DFT results

Formula & Case & Functional & Remark & Initial-state O 1s binding-energy shift (relative to its element's mean in the defect-free film) [eV] & Initial-state O 1s binding-energy shift (relative to the same atom without the defect) [eV] \\
\hline
low-density non-crystalline InGaZnO$_4$ (mass density 5.24 g/cm³) & O atom (bonded to 2 Ga and 2 Zn; to 2 Ga and 1 Zn without the defect; 2.90 Å from the defect) at an O vacancy (charge +2; the missing O was bonded to 1 In, 1 Ga and 1 Zn; nearest metals In at 1.8 Å, Zn at 2.1 Å, Ga at 2.5 Å, Zn at 2.8 Å and Zn at 3.1 Å) & r²SCAN & not checked against measurements; a learned potential made the glass; includes a lasting rearrangement of the glass; without the cell's charged background, about 0.2 eV higher per unit of positive charge; with the core hole its sign may differ & 0.55 & 0.36 \\